Calculated properties

Task: estimate the B3LYP-D4/C-PCM with 12 explicit outer waters result for the aqueous [Sn(OH)2(H2O)4]²⁺ ion (singlet with an octahedral ligand arrangement).
Answer: average Sn–O distance to the hydroxo ligands 2.015 Å, average tin–water bond length 2.139 Å, avg. no. of H-bonds donated to outer H₂O 10 and average number of solute–outer water hydrogen bonds with the solute as acceptor 4

Task: estimate the one-shot HSE06 on r2SCAN+rVV10 orbitals and geometries result for a slab model of the cubic ZrO2 (111) surface (Fm-3m, free-standing, 5 cation layers) (at +1.5% biaxial strain, bare, held to its symmetry) (remark: not checked against measurements; keeps its phase only while its symmetry is held; the k-mesh can miss a band edge).
Answer: E_vac − E_CBM(bulk) averaged over both faces 2.70 eV

Task: estimate the optB88-vdW//r2SCAN+rVV10 result for the reaction C2H5O* + H* → EtOH at a full inhibitor layer of ethanol (bound by EtOH + OH* → C2H5O* + H2O; 3.4 per nm²) on amorphous SiO2 with 4.1 OH per nm² (1.45 nm² cell) (remark: r2SCAN+rVV10 missed its lab check on layers' densities and losses; a lower path may exist; one patch of a glass that a learned potential made; the products lie above the transition state; the slab has a lower form).
Answer: barrier height 1.58 eV

Task: estimate the r2SCAN+rVV10 result for a FeCl2(10-14) slab (periodic surface cell, 1.50 nm² in area).
Answer: valence band edge of the slab, referenced to the vacuum level -5.53 eV and conduction band edge position of the slab vs. vacuum -4.80 eV